DFT results

Ba2Pb2As2O (I4/mmm) | HSE | calculated band gap 0.00 eV
TiNiAl2 intermetallic (Cmcm) | N12 | volume 14.3 Å3/atom
Cu2Bi2O2SSe (P4mm), -2.4% uniaxial strain along [001] | r2SCAN+D3(BJ) | lowest optical-branch frequency at the BZ center (negative for an imaginary mode) 49.46 1/cm
Gd5ScTeO12 (P1) | GGA-PBEsol (remark: doubtful) | directionally averaged hole effective mass (harmonic mean) 2.354 m0